1. amorphous Ga-Zn oxide (Ga:Zn = 2:1), Ga atom (bonded to 4 O; 3.97 Å from the defect) at interstitial H (charge +1; as a hydroxyl; nearest metals Zn at 2.3 Å, Ga at 2.4 Å, Zn at 2.6 Å, Zn at 2.8 Å and Ga at 3.1 Å): DFT-r2SCAN (remark: not checked against measurements; a learned potential made the glass; without the cell's charged background, about 0.2 eV higher per unit of positive charge; with the core hole its sign may differ) initial-state Ga 1s binding-energy shift (relative to its element's mean in the defect-free film) 0.08 eV, initial-state Ga 1s binding-energy shift (relative to the same atom without the defect) 0.03 eV
2. gas-phase reaction ZrCp(NMe2)3 + HF → ZrF(NMe2)3 + CpH: PBE0-D3(BJ) (remark: not checked against measurements) reaction enthalpy at 298 K -31.8 kJ/mol, reaction entropy at 298 K and 1 bar 46 J/(mol K)
3. Si_Hf–V_O pair at the 180° domain wall lying in the (010) plane of the polar o-phase (Pca2₁) of HfO2, sign change of the tetragonal order parameter at a locally Pbca wall, polar sheets in register, charge 0 defect at (x, y, z) = (0, 0, 0) and (0.25, -0.25, -0.25) of the nonpolar parent cell, 3-fold O site, one such defect every 53 Å² of wall: r²SCAN+rVV10 (remark: not checked against measurements; the defect partly reverses its neighbours) binding energy to the wall (positive if they attract) -0.023 eV, size of its energy difference between the two domains 0.029 eV
4. non-crystalline In–Ga–Zn oxide with [In]:[Ga]:[Zn] = 2:1:2, H atom (neighbours Ga at 1.60 Å (which has 3 O), Ga at 2.12 Å (4 O); nearest O at 2.48 and 2.58 Å) at interstitial H (charge -1; as H on metal; nearest metals Ga at 1.6 Å, Ga at 2.1 Å, Zn at 2.9 Å, Ga at 3.2 Å and Ga at 3.2 Å): HSE06 on r²SCAN geometries (remark: such values missed their lab check, which had only other elements; a learned potential made the glass; usually not the lowest form at this charge) quadrupole coupling C_Q of ²H 0.079 MHz, field-gradient asymmetry η 0.07
5. chromium volume diffusion in crystalline fcc gold: RPBE (remark: the same calculation in r2SCAN missed its lab check) energy of the substitutional Cr above the most stable state of Cr there 0.00 eV, energy of the pair of substitutional Cr and a vacancy on Au sites above the most stable state of Cr there 0.29 eV
6. bare Ru(0001) surface, surface Ru atom (bonded to 9 Ru, and to Cl of the adsorbate; level with the adsorbate-free surface's top heavy atom; one of 6 alike) beside intact adsorbed TiCl4, areal coverage of 0.99 per square nanometer: PBEsol ΔSCF on r²SCAN+rVV10 geometries (remark: its lab check passed, but had no case like this) core-level Ru 3d5/2 binding energy (from the Fermi level, calibrated to one measured line) 279.72 eV, core-level Ru 3d5/2 binding-energy shift (relative to the substrate's own line) -0.27 eV
7. monoclinic hafnia, O_i defect, charge +1, spin 1/2, about C1 symmetry, nucleus: Hf with 7 O at 2.04 to 2.29 Å, 3.58 Å from the atom with the most spin: PBEsol on HSE06 geometries (remark: the isotropic part lacks core polarization) isotropic ¹⁷⁷Hf hyperfine coupling a -5.05 MHz, axial ¹⁷⁷Hf hyperfine coupling b (A∥ = a + 2b) -0.07 MHz
8. amorphous SiO2 with 4.1 OH per 100 Å² of surface, reaction O-H* + Ta(NMe2)5 → O-Ta(NMe2)4* + HNMe2 (Ta(NMe2)5 = pentakis(dimethylamido)tantalum) at a full inhibitor layer of bis(dimethylamino)dimethylsilane (bound by SiMe2(NMe2)2 + H* → SiC4H12N* + C2H7N; 2.1 per nm²), 1.45 nm² supercell: rev-vdW-DF2//r²SCAN+rVV10 (remark: not checked against measurements; one patch of a glass that a learned potential made; the slab has a lower form) reaction energy (from the separated reactants to the adsorbed products) 0.52 eV, reaction energy (from the separated reactants to the separated products) 0.99 eV
9. Si vacancy near the SiO2/Si(110) interface, in Si, d = 4.7 Å from interface 1, site CN = 4 (Si), E_F − E_V(Si) = 0, referenced to Si: DFT-r2SCAN (remark: one site in one model; a nearby site is lower; a lower state of another sort isn't counted; not checked against measurements) formation energy (charge +2) 4.51 eV, formation energy (charge +1) 4.19 eV
10. gas-phase reaction [ZnCl(SH)]2 → 2 ZnCl(SH): a collision-limit estimate on r²SCAN-D4//PBE0-D3(BJ) (remark: not checked against measurements) log10 of an upper bound on the high-pressure rate constant in s⁻¹ (200 °C) 7.2, log10 of an upper bound on the high-pressure rate constant in s⁻¹ (300 °C) 9.2, log10 of an upper bound on the high-pressure rate constant in s⁻¹ (400 °C) 10.6
11. C54 titanium disilicide, V_Ti-Nb_Ti, minimum-energy geometry along the jump path: DFT-PBEsol (remark: a rival form or path lies close; not checked against measurements) relaxation volume -1.9 Å³
12. polar orthorhombic (Pca21) ZrO2 with La on 6.25% of the cation sites, compensating vacancies on 1.56% of the O sites and uncompensated vacancies on 1.56% of the O sites, stress-free, one quasi-random Zr30La2O62 cell: r²SCAN+rVV10 mean Bader charge of La 2.05 e, mean Bader charge of Zr 2.65 e, mean Bader charge of O -1.35 e
13. CoHf2 in Fd-3m, cell and coordinates from the r²SCAN meta-GGA: r²SCAN + spin-orbit coupling mean Fermi velocity 1.65 ×10⁵ m/s
14. diamond-cubic Ge in Fd-3m, interstitial O next to interstitial O, at the measured lattice, charge 0, Cs symmetry, local vibrational mode: the 2nd highest of 4, shared by the defect's O and O: DFT-r2SCAN harmonic wavenumber 770 cm-1, harmonic wavenumber (64-site cell, one k-point) 760 cm-1, harmonic wavenumber (¹⁸O in place of ¹⁶O at both of the defect's O) 730 cm-1
15. the reaction AlClF2* → AlClF* + F* on Al-terminated Al3Ti(110): optB88-vdW//rev-vdW-DF2 (remark: this method puts whole depositions too far uphill) reaction energy (each species adsorbed separately) 0.52 eV
16. 6-atom Rh cluster on the hydroxylated α-Al2O3(0001) surface (bridging OH density 15.3 nm⁻²), lowest-energy geometry found, no chemical reaction with the support: rev-vdW-DF2 (remark: the same calculation in r2SCAN+rVV10 missed its lab check) binding energy per atom against isolated adatoms (positive if bound) 2.23 eV, energy to detach one atom as an isolated adatom 2.73 eV, energy per atom relative to the bulk metal 2.51 eV, binding energy per atom against free atoms (positive if bound) 3.60 eV, energy to split into adsorbed clusters of 4 and 2 atoms 4.02 eV, energy to split into adsorbed clusters of 3 and 3 atoms 4.23 eV
17. Ir(111), with a quarter layer of O in fcc hollows (2×2), C atom (in CH3Cl2Si; bonded to 3 H and Si) of reacted SiMeCl3 (split into CH3Cl2Si (on Ir and O) and Cl (on Ir)), coverage 0.98 per nm²: PBEsol ΔSCF on r²SCAN+rVV10 geometries (remark: not checked against measurements; other products may be lower) core-level C 1s binding-energy shift (relative to C bonded to 3 H and Si in gaseous SiMeCl3, after adding the adsorbate-free surface's work function) -1.39 eV
18. zinc-blende Si0.5Ge0.5, W_Si defect, chemically ordered alloy, total spin moment of 2 μ_B in the 0 charge state and 1 μ_B in the -1 charge state: DD-r²SCAN (remark: the same atoms are lower as another defect; the spin is unsure) transition level above valence band (0/-1) 1.07 eV, transition level below conduction band (0/-1) 0.03 eV
19. amorphous Ta2O5 with 4.7 OH per 100 Å² of surface, inhibitor layer of ethanol (bound by EtOH + OH* → C2H5O* + H2O), 1.27 nm² supercell: rev-vdW-DF2//r²SCAN+rVV10 (remark: r2SCAN+rVV10 missed its lab check on layers' densities and losses; one patch of a glass that a learned potential made; the slab has a lower form) saturation coverage (until sites run out or further molecules gain over 0.7 eV less than the first) 4.7 molecules per nm²
20. gas-phase reaction CuCl(py) → CuCl + pyridine, py: pyridine: a collision-limit estimate on CCSD(T)//PBE0-D3(BJ) (remark: not checked against measurements) log10 of an upper bound on the high-pressure rate constant in s⁻¹ (200 °C) -5.0, log10 of an upper bound on the high-pressure rate constant in s⁻¹ (300 °C) -1.0, log10 of an upper bound on the high-pressure rate constant in s⁻¹ (400 °C) 1.8
21. diamond cubic silicon, V_Si-Pt_Si, charge-state-specific ground-state geometry: DFT-r2SCAN lowest principal value of the elastic dipole (positive if it expands the crystal) (charge -2, Fermi level at the valence band top) -38.5 eV, middle principal value of the elastic dipole (positive if it expands the crystal) (charge -2, Fermi level at the valence band top) -17.2 eV, highest principal value of the elastic dipole (positive if it expands the crystal) (charge -2, Fermi level at the valence band top) -17.2 eV
22. gaseous W(O)Me2, name: dimethyloxotungsten: r²SCAN-D4//ωB97X-D3(BJ) (remark: not checked against measurements; a ground state's spin is unsure) vertical ionization energy 8.22 eV, adiabatic ionization energy 7.17 eV, vertical electron affinity 0.94 eV, adiabatic electron affinity 0.99 eV
23. rock-salt magnesium oxide, Sb_Mg defect, q = +1, n_def = 1 × 10²⁰ cm⁻³, no scattering by free carriers: HSE06 (partly with r²SCAN force constants) + T-matrix and Boltzmann transport (remark: the same calculation in r2SCAN missed its lab check on dopants that give free carriers) lattice thermal conductivity at 300 K (with only the defect's mass change) 44.2 W/(m K)
24. gaseous Ru(NH2)3, name: triamidoruthenium: CCSD(T)//ωB97X-D3(BJ) (remark: not checked against measurements; a ground state's spin is unsure) adiabatic ionization energy 7.41 eV